Simulation summary

Calculations on a Zn atom (with a share of the trapped electrons; neighbours O at 2.01, 2.09 and 2.11 Å; nearest metal Ga at 2.65 Å; 1.59 Å from the defect) at an O vacancy (charge 0; the missing O was bonded to 1 In, 1 Ga and 1 Zn; nearest metals Zn at 1.6 Å, Ga at 1.6 Å, In at 2.2 Å, Ga at 3.2 Å and Ga at 3.7 Å) in a-InGaZnO (In:Ga:Zn = 3:2:1) with HSE06 ΔSCF on r²SCAN geometries (remark: not checked against measurements; a learned potential made the glass) yield a core-level Zn 2p binding-energy shift (relative to its element's mean in the defect-free film) of 0.08 eV.
With HSE06 ΔSCF on r²SCAN geometries, we obtain for a selenium divacancy in ZnSe (charge +2, atom: Zn with 2 Zn at 2.57 to 3.28 Å and 2 Se at 2.58 to 2.75 Å, part of the defect) (remark: such values missed their lab check, which had only other elements) a core-level Zn 2p binding-energy shift (relative to the perfect crystal) of 0.78 eV.
With r²SCAN ΔSCF, we obtain for a Zn atom (with a share of the trapped electrons; neighbours O at 1.92, 2.04 and 2.37 Å; nearest metal Ga at 2.51 Å; 3.38 Å from the defect) at interstitial H (charge -1; as a hydroxyl; nearest metals Zn at 2.5 Å, Ga at 2.5 Å, Zn at 2.5 Å, Ga at 2.6 Å and Ga at 3.0 Å) in amorphous gallium zinc oxide with an atomic Ga:Zn ratio of 1:1 (remark: not checked against measurements; a learned potential made the glass; metals trap two of the electrons; includes a lasting rearrangement of the glass; without the cell's charged background, about 0.2 eV higher per unit of positive charge) a core-level Zn 2p binding-energy shift (relative to its element's mean in the defect-free film) of -0.01 eV.
With HSE06 ΔSCF on r²SCAN geometries, we obtain for a Zn atom (with a share of the trapped electrons; neighbours O at 1.95, 2.02 and 2.03 Å; nearest metal Ga at 2.53 Å; 1.72 Å from the defect) at an O vacancy (charge 0; the missing O was bonded to 1 Ga and 3 Zn; nearest metals Ga at 1.6 Å, Zn at 1.7 Å, Zn at 1.9 Å, Zn at 2.4 Å and Zn at 3.4 Å) in a-InGaZnO (In:Ga:Zn = 2:1:3) (remark: not checked against measurements; a learned potential made the glass) a core-level Zn 2p binding-energy shift (relative to its element's mean in the defect-free film) of -0.15 eV.
Calculations on a Zn atom (neighbours O at 1.92, 1.92 and 2.06 Å; H at 1.72 Å; nearest metal In at 2.80 Å; 1.72 Å from the defect) at an O vacancy with one H 2.2 Å away (charge -1; as H on metal; the missing O was bonded to 2 In and 1 Ga; the metals nearest to the vacant site are In at 1.4 Å, In at 1.9 Å, Ga at 2.9 Å, Zn at 3.0 Å and Ga at 3.1 Å) in amorphous InGaZnO4 with a low mass density of 5.53 g cm⁻³ with LAK ΔSCF on r²SCAN geometries (remark: not checked against measurements; a learned potential made the glass; it may ionize in a larger cell; metals trap two of the electrons, and in HSE06 such forms are almost never as stable as charge +1; without the cell's charged background, about 0.2 eV higher per unit of positive charge) yield a core-level Zn 2p binding-energy shift (relative to its element's mean in the defect-free film) of -0.33 eV.
Calculations on a sulfur divacancy in cubic ZnS (charge +2, atom: Zn with 2 S at 2.41 to 2.50 Å and 2 Zn at 2.69 to 2.75 Å, part of the defect) with r²SCAN ΔSCF (remark: such values missed their lab check, which had only other elements) yield a core-level Zn 2p binding-energy shift (relative to the perfect crystal) of 0.98 eV, an initial-state part of the Zn 2p shift (relative to the perfect crystal) of 1.06 eV and a final-state (screening) part of the Zn 2p shift (relative to the perfect crystal) of -0.08 eV.
With LAK ΔSCF on r²SCAN geometries, we obtain for a Zn atom (neighbours O at 1.92, 1.93 and 1.95 Å; H at 1.71 Å; nearest metal Ga at 3.12 Å; 1.71 Å from the defect) at an O vacancy holding one H (charge +1; as H on metal; the missing O was bonded to 2 In, 1 Ga and 1 Zn; nearest metals Zn at 2.0 Å, In at 2.2 Å, In at 2.3 Å, Ga at 2.5 Å and In at 3.3 Å) in amorphous In-Ga-Zn oxide (In:Ga:Zn = 1:2:1) (remark: not checked against measurements; a learned potential made the glass; without the cell's charged background, about 0.2 eV higher per unit of positive charge) a core-level Zn 2p binding-energy shift (relative to its element's mean in the defect-free film) of 0.03 eV.
Calculations on a Zn atom (with a share of the trapped electrons; neighbours O at 1.90, 1.94 and 1.99 Å; nearest metal In at 2.54 Å; 2.31 Å from the defect) at interstitial H (charge -1; as a hydroxyl; nearest metals Zn at 2.3 Å, Zn at 2.5 Å, In at 2.6 Å, In at 2.6 Å and In at 2.8 Å) in amorphous indium zinc oxide with an atomic In:Zn ratio of 1:2 with r²SCAN ΔSCF (remark: not checked against measurements; a learned potential made the glass; it may ionize in a larger cell; metals trap two of the electrons, and in HSE06 such forms are almost never as stable as charge +1; includes a lasting rearrangement of the glass; without the cell's charged background, about 0.2 eV higher per unit of positive charge) yield a core-level Zn 2p binding-energy shift (relative to its element's mean in the defect-free film) of -0.44 eV.
Calculations on a Zn atom (bonded to 3 O at 1.86 to 1.93 Å; 2.6 Å from the defect's centre; 1.1 Å into the amorphous InGaZn4O7 from the interface) at an O vacancy (charge +2; 2.2 Å into the amorphous InGaZn4O7 from the interface) in a stack of a-Al2O3-coated a-InGaZn4O7 with PBEsol ΔSCF on HSE06 geometries (remark: atoms' shifts narrowly missed their lab check; one small model of the interface) yield a core-level Zn 2p binding-energy shift (relative to the same atom without the defect) of 1.19 eV, an initial-state part of the Zn 2p shift (relative to the same atom without the defect) of 1.34 eV and a final-state (screening) part of the Zn 2p shift (relative to the same atom without the defect) of -0.15 eV.
With r²SCAN ΔSCF, we obtain for the metal atom (of those within 4 Å) whose 1s level changes most at interstitial H (charge +1) in a-InGaZnO (In:Ga:Zn = 2:1:2) (remark: not checked against measurements; a learned potential made the glass; without the cell's charged background, about 0.2 eV higher per unit of positive charge; some sites aren't minima in HSE06; some sites include a lasting rearrangement of the glass) a core-level Zn 2p binding-energy shift (relative to its element's mean in the defect-free film, mean over 14 sites where that is Zn) of 0.05 eV, a core-level Zn 2p binding-energy shift (relative to its element's mean in the defect-free film, lowest of 14 sites where that is Zn) of -0.70 eV and a core-level Zn 2p binding-energy shift (relative to its element's mean in the defect-free film, highest of 14 sites where that is Zn) of 0.63 eV.
With r²SCAN ΔSCF, we obtain for the metal atom (of those within 4 Å) whose 1s level changes most at an O vacancy (charge +2) in a-InGaZnO (In:Ga:Zn = 3:1:2) (remark: not checked against measurements; a learned potential made the glass; without the cell's charged background, about 0.2 eV higher per unit of positive charge; some sites include a lasting rearrangement of the glass) a core-level Zn 2p binding-energy shift (relative to its element's mean in the defect-free film, mean over 12 sites where that is Zn) of 0.50 eV, a core-level Zn 2p binding-energy shift (relative to its element's mean in the defect-free film, lowest of 12 sites where that is Zn) of -0.11 eV, a core-level Zn 2p binding-energy shift (relative to its element's mean in the defect-free film, highest of 12 sites where that is Zn) of 0.95 eV and a core-level Zn 2p binding-energy shift (relative to its element's mean in the defect-free film, mean over the 6 sites where it's bonded to 4 O) of 0.43 eV.
With r²SCAN ΔSCF, we obtain for the nearest metal to an H on metal at an O vacancy holding one H (charge -1; with two electrons trapped on metals) in amorphous In-Zn oxide (In:Zn = 1:3) (remark: not checked against measurements; a learned potential made the glass; without the cell's charged background, about 0.2 eV higher per unit of positive charge; most sites may ionize in a larger cell; some sites aren't minima in HSE06; some sites include a lasting rearrangement of the glass; most sites are probably less stable than at charge +1) a core-level Zn 2p binding-energy shift (relative to its element's mean in the defect-free film, mean over 23 sites where that is Zn) of 0.07 eV, a core-level Zn 2p binding-energy shift (relative to its element's mean in the defect-free film, lowest of 23 sites where that is Zn) of -0.29 eV and a core-level Zn 2p binding-energy shift (relative to its element's mean in the defect-free film, highest of 23 sites where that is Zn) of 0.62 eV.